Computed values

the Os2 Pu1 Si2(1 0 0) surface (I4/mmm) (thickness t = 4.1 Å) was studied in PBEsol+SOC (remark: doubtful), where its net spin moment equals 0.8 μB/atom. Within r2SCAN, the Fe1 Ni1(1 1 0) surface (I4₁/amd) (thickness t = 9.9 Å) is found to have a net spin moment of 1.9 μB/atom. A (0001) film of Pt2Cu (about 13 Å thick, with Ni for the outermost Pt) was studied in PBEsol, where its net spin moment equals 0.2 μB/atom. Within BEEF-vdW, a (0001) film of TiCo3 (about 8 Å thick, with Pt for the outermost Ti) (remark: doubtful) is found to have a net spin moment of 1.0 μB/atom.